DFT results

| formula | symmetry | case | theory | remark | result |
|---|---|---|---|---|---|
| tetragonal Mo$_{2}$RuNi | P4/mmm, no. 123 | - | r²SCAN+rVV10 | - | density of states within about 0.4 eV of the Fermi level 0.634 states/eV per atom |
| hexagonal BaMg$_{6}$Ag$_{4}$ | P$\bar{6}$m2, no. 187 | neutral Mg vacancy (11-fold site), cell size N$_{atoms}$ = 33 | PBEsol | - | density of states within about 0.4 eV of the Fermi level 0.528 states/eV per atom |
| cubic NbFe$_{2}$ | Fd$\bar{3}$m, no. 227 | - | HSE06 | - | density of states within about 0.4 eV of the Fermi level 0.600 states/eV per atom; spin polarisation near the Fermi level 50.32 %; largest spin moment on one atom 3.035 μB |
| ZrWGe | Pnma | - | r²SCAN+rVV10 | - | density of states within about 0.4 eV of the Fermi level 0.382 states/eV per atom |
| cubic Ca$_{6}$MoO$_{8}$ | Fm$\bar{3}$m, no. 225 | neutral Mo self-interstitial, cell size N$_{atoms}$ = 30 | PBEsol | - | density of states within about 0.4 eV of the Fermi level 0.113 states/eV per atom; spin polarisation near the Fermi level 6.80 %; net spin moment of the cell 3.806 μB; largest spin moment on one atom 1.641 μB |
| cubic V$_{3}$Ni | Pm$\bar{3}$n, no. 223 | - | r2SCAN | - | density of states within about 0.4 eV of the Fermi level 1.267 states/eV per atom; shear modulus (Hill average) 104.5 GPa; Young's modulus (Hill average) 269.8 GPa; elastic constant C11 403.9 GPa; elastic constant C12 121.1 GPa; elastic constant C44 85.20 GPa |
| Pd4In3Al | R3 | Zn substituting for In, 1 in 12 | r2SCAN | - | density of states within about 0.4 eV of the Fermi level 0.333 states/eV per atom |
| Y6GaAs2Se3 | C2/m | neutral Ga-on-Se antisite (site 1 of 2), 36-atom cell | MS-PBEl | - | density of states within about 0.4 eV of the Fermi level 0.294 states/eV per atom |
| orthorhombic ordered NbWGe$_{1.5}$Si$_{2.5}$ | Pmm2, no. 25 | neutral Nb vacancy (next to 2 Ge and 8 Si), cell size N$_{atoms}$ = 24 | PBEsol | - | density of states within about 0.4 eV of the Fermi level 0.311 states/eV per atom |
| monoclinic HfTi$_{4}$MoN$_{6}$ | C2/m, no. 12 | neutral N vacancy (next to 2 Hf and 4 Ti), cell size N$_{atoms}$ = 36 | BEEF-vdW | - | density of states within about 0.4 eV of the Fermi level 0.437 states/eV per atom |
| trigonal Hf$_{2}$Zr$_{3}$N$_{4}$ | P$\bar{3}$m1, no. 164 | - | PBEsol | - | density of states within about 0.4 eV of the Fermi level 0.471 states/eV per atom |
| tetragonal Ti$_{3}$WAl$_{2}$ | P4/mmm, no. 123 | neutral antisite Ti on the W sublattice, cell size N$_{atoms}$ = 24 | r2SCAN | - | density of states within about 0.4 eV of the Fermi level 0.741 states/eV per atom |
| trigonal Sr$_{3}$Mg$_{2}$Au$_{4}$Ga$_{2}$ | P$\bar{3}$m1, no. 164 | neutral Sr vacancy (next to 6 Au and 6 Ga), cell size N$_{atoms}$ = 44 | SCAN+rVV10 | - | density of states within about 0.4 eV of the Fermi level 0.483 states/eV per atom |
| triclinic Ag$_{3}$Sn$_{2}$Sb$_{2}$ | P$\bar{1}$, no. 2 | - | PBEsol | - | density of states within about 0.4 eV of the Fermi level 0.412 states/eV per atom |
| Cr$_{2}$GaC MAX phase | - | - | vdW-DF3-opt1 | - | density of states within about 0.4 eV of the Fermi level 0.904 states/eV per atom |
| tetragonal Fe$_{13}$CoIr$_{2}$ | P4/mmm, no. 123 | - | PBEsol+SOC | - | density of states within about 0.4 eV of the Fermi level 0.826 states/eV per atom; largest spin moment on one atom 2.586 μB; largest orbital moment on one atom, in size 0.083 μB |
| rhombohedral CuGaSn$_{2}$O$_{6}$ | R3, no. 146 | neutral antisite Cu on the Ga sublattice, cell size N$_{atoms}$ = 40 | r2SCAN | doubtful: a missing or small moment may come from starting with too little spin, or none | density of states within about 0.4 eV of the Fermi level 0.678 states/eV per atom |
| triclinic CdBiSb | P1, no. 1 | - | r²SCAN+D3(BJ)-ATM | - | density of states within about 0.4 eV of the Fermi level 0.371 states/eV per atom |
| trigonal TaGe$_{2}$ | P3$_{1}$12, no. 151 | - | SOGGA | - | density of states within about 0.4 eV of the Fermi level 0.322 states/eV per atom |
| hexagonal BaAgBi | P$\bar{6}$m2, no. 187 | - | LAK | - | density of states within about 0.4 eV of the Fermi level 0.137 states/eV per atom |
| hexagonal CeNi$_{2}$Al$_{3}$ | P6/mmm, no. 191 | neutral antisite Ce on the Ni sublattice, cell size N$_{atoms}$ = 36 | r2SCAN | - | density of states within about 0.4 eV of the Fermi level 1.268 states/eV per atom |
| trigonal Ti$_{2}$V$_{5}$W$_{5}$ | P3m1, no. 156 | neutral antisite W on the Ti sublattice (14-fold site), cell size N$_{atoms}$ = 36 | HSE06 | - | density of states within about 0.4 eV of the Fermi level 0.849 states/eV per atom |
| hexagonal Y$_{6}$NiSn$_{2}$ | P$\bar{6}$2m, no. 189 | - | BLYP | - | density of states within about 0.4 eV of the Fermi level 1.242 states/eV per atom |
| FeMoO4 | F-43m | - | mBEEF | - | density of states within about 0.4 eV of the Fermi level 0.356 states/eV per atom; spin polarisation near the Fermi level -100 %; largest spin moment on one atom 3.680 μB |